Simulation summary

1. amorphous InGaO_x (In/Ga = 2/1), O atom (bonded to 1 In and 2 Ga; 3.31 Å from the defect) at an O vacancy (charge +2; the missing O was bonded to 2 In and 2 Ga; nearest metals Ga at 2.2 Å, In at 2.6 Å, In at 2.7 Å, Ga at 2.7 Å and Ga at 3.4 Å): DFT (r2SCAN) (remark: such values missed their lab check; a learned potential made the glass) electric quadrupole coupling constant C_Q of the O-17 nucleus 4.08 MHz, quadrupole asymmetry parameter η 0.50